Simulation summary

Task: estimate the GGA-PBEsol result for Cu₃Zn₂Sb (P-3m1).
Answer: lowest optical phonon at the zone centre (negative if imaginary) 59.69 cm⁻¹

Q: What does r²SCAN give for β-silver cadmium iodide (I-42m)?
A: The lowest optical phonon at the zone centre (negative if imaginary) is 29.85 cm⁻¹.